Simulation summary

Within LDA, polar orthorhombic (Pca21) ZrO2 with La on 3.12% of the cation sites and V on 3.12% of the cation sites (stress-free, one quasi-random Zr30LaVO64 cell, single domain, axis 1 the long one and 3 along the polarization as counted from fluorite) (remark: not checked against measurements) is found to have a piezoelectric constant e33 of -2.20 C/m², a piezoelectric constant e31 of -2.06 C/m², a piezoelectric constant e32 of -2.07 C/m², a piezoelectric constant e15 of -0.26 C/m² and a piezoelectric constant e24 of 0.81 C/m².

the aqueous-phase reaction of H2O with SiF3-SiH2OH (Si cluster model) that breaks the Si-Si bond (3 further explicit waters, in pure water, an alternative to the lowest path found, associative path) was studied in r2SCAN-D4/SMD//B3LYP-D4 (remark: this method missed its lab check), where its Gibbs energy barrier at 25 °C (largest rise from the reactants or any minimum reached first) equals 82.6 kJ/mol.

H-terminated Ge(111) (one H per top Ge atom) with 3.2 H per nm² additionally adsorbed (1.25 nm² cell) was studied in HSE06//r2SCAN+rVV10 (remark: a rebuilt layer, which a real surface needn't reach; r2SCAN+rVV10 missed its lab check on level shifts), where its highest occupied level of the slab's upper half (relative to vacuum) equals -4.72 eV and its lowest unoccupied level of the slab's upper half (relative to vacuum) equals -3.44 eV.

an As dangling bond (backed by one As, one Ga and one In) with added NH2 near the interface of Al2O3 on As-terminated In0.5Ga0.5As(001) (0.9 Å into the In0.5Ga0.5As from interface 1, the upper As-terminated (001) face of In0.5Ga0.5As against Al2O3) was studied in HSE06 (remark: one site in one model; the passivant also bonds to other atoms; its depth differs with its charge), where its net spin moment (charge state 0) equals 0.00 μB.

The reconfigured defect derived from N substituting for Zr in Zr4Al3 (P6/mmm) (begun on the 2e Zr site) was studied in PBEsol (remark: not checked against measurements; a host atom left its site as it relaxed; it's magnetic in only some functionals), where its formation energy relative to that of N's most stable site (extreme Zr-rich limit, where a native defect costs no energy) equals 2.16 eV, its formation energy relative to that of N's most stable site (extreme Al-rich limit, where a native defect costs no energy) equals 0.97 eV and its formation energy relative to that of N's most stable site (chemical potentials midway between their two extremes) equals 1.56 eV.

Within DD-PBE0 on HSE06 geometries, the aluminum–vacancy complex (Al_Mg–V_Mg) in MgO (charge +1, spin 1, about C2v symmetry, nucleus: Mg with 6 O at 2.01 to 2.23 Å, 2.23 Å from the atom with the most spin, mean of 2 alike) (remark: the isotropic part lacks core polarization) is found to have an isotropic ²⁵Mg hyperfine coupling a of 2.50 MHz and an axial ²⁵Mg hyperfine coupling b (A∥ = a + 2b) of -0.48 MHz.

Within RPBE-D3//r2SCAN+rVV10, CF4 adsorbed on bare hexagonal La2O3(0001) (coverage 0.83 per nm², intact) (remark: not checked against measurements) is found to have an adsorption energy (negative if bound) of -0.12 eV.

oxygen interstitial in melt-quenched amorphous InGaZnO4 (270 K/ps) (mean over sites) was studied in HSE06 (relaxed in HSE06) + transition-state theory with r2SCAN prefactors (remark: a learned potential made the glass; not checked against measurements; it may sooner change its charge at some sites; a lower hop is often missed), where its log10 of the lowest-barrier hop's rate per second (charge -2, the spare oxide ion moves on, at 100 °C) equals 2.1, its log10 of the lowest-barrier hop's rate per second (charge -2, the spare oxide ion moves on, at 250 °C) equals 5.1 and its log10 of the lowest-barrier hop's rate per second (charge -2, the spare oxide ion moves on, at 400 °C) equals 6.8.

Adsorbed atomic Si on the (111) surface of Cu (Fm-3m) (unreconstructed, with the A step (close-packed, with a square microfacet), on the vicinal (557) surface with terraces 12.4 Å wide, one Si per 7.6 Å of step, with Si at the step, bonded to 2 Cu of the step's foot, 2 Cu of the step's edge and 1 Cu of the terrace) was studied in PBEsol, where its height above the unrelaxed step edge equals -0.25 Å, its offset from the unrelaxed step edge towards the lower terrace equals 1.96 Å and its shortest Si-Cu distance equals 2.33 Å.

BeSe (F-43m) (in tension along [100], other stresses relaxed) was studied in r²SCAN (remark: past the first instability in r2SCAN), where its volume change (at 30% tensile strain) equals 20.3 %, its volume change (at 32.5% tensile strain) equals 22.6 %, its volume change (at 35% tensile strain) equals 25.0 %, its volume change (at 37.5% tensile strain) equals 27.6 %, its volume change (at 40% tensile strain) equals 30.2 % and its volume change (at 42.5% tensile strain) equals 32.9 %.

Within r2SCAN with HSE06 band edges, As on O's site in Dy2O3 (Ia-3) (remark: a charge may not be stable; an unsure finite-size correction; the carriers may be the host's own; the host's gap may be too narrow; this method missed its lab check; 4f levels left out) is found to have a transition level above valence band (+7/+5) of 0.10 eV and a transition level below conduction band (+7/+5) of 5.35 eV.

Within rev-vdW-DF2, Mo(PhMe) adsorbed on Mo(110) precovered with 9.1 O per nm² (1.75 nm² cell) (remark: this method missed its lab check on clean surfaces) is found to have a formation energy (against Mo(s), CH4(g) and H2(g)) of 6.09 eV.

interstitial H in amorphous In-Al-Zn-O with an In:Al:Zn atomic ratio of 3:1:2 (mean over 7 sites with 1 In + 1 Zn around the site, Fermi level at the conduction band minimum, against ½H2) was studied in HSE06 (remark: a learned potential made the glass; not checked against measurements), where its formation energy (charge -1, counting only the hydride at -1) equals 1.07 eV.

Within r2SCAN ΔSCF on r2SCAN+rVV10 geometries, a C atom (in a molecule with no bond to the surface; bonded to H and 2 N; C-N 1.32 to 1.34 Å) of intact adsorbed 1,2,4-triazole on (101) surface of α-cristobalite SiO2 bearing 2.4 trimethylsiloxy and 2.4 OH groups per square nanometer (coverage 0.61 per nm²) (remark: not checked against measurements; one of several forms of this termination) is found to have a core-level C 1s binding-energy shift (relative to C bonded to H and 2 N in gaseous triazole, 1.32 and 1.34 Å from its heavy neighbours) of -1.05 eV, an initial-state part of the C 1s shift (relative to C bonded to H and 2 N in gaseous triazole, 1.32 and 1.34 Å from its heavy neighbours) of -0.07 eV and a final-state (screening) part of the C 1s shift (relative to C bonded to H and 2 N in gaseous triazole, 1.32 and 1.34 Å from its heavy neighbours) of -0.98 eV.

The band of the Ga-O stretch of O bonded to Ga and Mo (one mode per cell) at the reacting site after the step MoO2Cl2 → MoO2Cl* + Cl* on bare (010) facet of β-phase Ga2O3 (1.4 nm² cell) was studied in PBEsol (remark: not checked against measurements; other bonds also changed, which the equation doesn't show; the product may have lower forms), where its infrared intensity (per cell, field normal to the surface) equals 4.4 km/mol.

The reaction CBr4(g) → CBr3* + Br* (dissociative adsorption; CBr3 goes to the Al atom and Br to the N atom) at two bonded surface atoms (bare Al and bare N) on clean AlN(10-10) slab (1.23 nm² cell) was studied in rev-vdW-DF2//r2SCAN+rVV10 (remark: not checked against measurements), where its adsorption energy before reaction (negative if bound) equals -1.31 eV.